First-principles data

LaVO₄ (space group P2₁/c)
functional: r2SCAN
hull distance: 10 meV/atom
cohesion energy: 6.60 eV/atom
calculated density: 5.04 g/cm^3